Calculations on Mo$_{2}$N$_{5}$Nb$_{3}$ (P-6m2) with DFT-HSE06 yield a theoretical band-gap energy of 0.00 eV.